rev-vdW-DF2 run on adsorbed cyclo-C(CH2CH3)CH2CHCHCHCH on the (10-15) surface of ruthenium finished: minimum adsorbate–surface H–Ru distance = 1.96 angstrom, minimum adsorbate–surface C–Ru distance = 2.16 angstrom, longest C–C bond in the adsorbed species = 1.52 angstrom